Computed values

According to DFT-r2SCAN, Zr6B2CS3 (space group P-1) has a DOS near EF (about ±0.4 eV) of 0.312 states/eV per atom.
According to DFT-HSE06, a neutral Te vacancy (next to 3 Pb) in a sheet of PbZnTe2 (36-atom cell) (remark: doubtful) has an electron affinity (EA) of 4.47 eV.
At the DFT-r2SCAN level, a neutral Cd vacancy (next to 2 S and 2 Se) in Cd4S3Se (space group P-4m2) (32-atom cell) shows a mean outward relaxation of the nearest neighbours around the defect of -0.084 Å and a maximum atomic displacement in the host lattice of 0.204 Å.
According to PET-OMat-S (machine-learned potential), a neutral Ga vacancy in GaAl5P6 (space group R3) (48-atom cell, from the pure elements) has an E_f of 4.66 eV.
According to DFT-PBEsol, InGaB2P4 (space group P1) has an atomic volume of 16.3 Å³ per atom.
At the optPBE-vdW level, the (100) surface of IrRh2Zn (space group I4/mmm) (3.8 Å film) shows a work function Φ of 5.09 eV.
According to DFT-HSE06, the (100) surface of MgPtGa3 (space group I4mm) (7.6 Å film) (remark: doubtful) has a work function Φ of 3.72 eV.
At the DFT-r2SCAN level, La2Au3ZnGa4 (space group P-4m2) shows a cell length a of 4.401 Å and a lattice constant c of 10.61 Å.
According to SCAN, Sc4HfTiO10 (space group Amm2) (remark: doubtful: it includes the strain energy of another functional's geometry) has a heat of formation of -3.82 eV atom⁻¹.
According to DFT-PBEsol, ScCu2Zn10 (space group P-1) has a DOS near EF (about ±0.4 eV) of 0.351 states/eV per atom.
According to r²SCAN+rVV10+SOC, BaCaS2 (space group P63/mmc) has an atomic volume of 27.1 Å³ per atom.
According to DFT-HSE06, the (11-20) surface of Cs2PdTeO6 (space group P-3m1) (12.8 Å film) has a computed band-gap energy of 3.38 eV.
At the vdW-DF3-opt1 level, the (110) surface of Hf3ZnO (space group Cmcm) (6.4 Å film) shows a work function Φ of 3.78 eV.
At the DFT-r2SCAN level, the neutral indium self-interstitial in Au4In2Sb (space group P2_1/m) (28-atom cell, from the pure elements) shows an E_f of 0.85 eV.
According to r²SCAN+SOC, a neutral aluminum-on-copper antisite in LaCu2Al3 (space group P6/mmm) (72-atom cell, from the pure elements) (remark: doubtful: it includes the strain energy of another functional's geometry) has an E_f of 0.59 eV.
According to HISS+SOC, SrPt2InSb (space group P2_1/m) has a computed band-gap energy of 0.00 eV.